Computed values

gaseous Cr(acac), name: (acetylacetonato)chromium
functional: CCSD(T)//ωB97X-D3(BJ)
remark: not checked against measurements
vertical ionization energy: 6.07 eV
adiabatic ionization energy: 5.46 eV
vertical electron affinity: 0.37 eV
adiabatic electron affinity: 0.56 eV
anion vertical detachment energy: 0.82 eV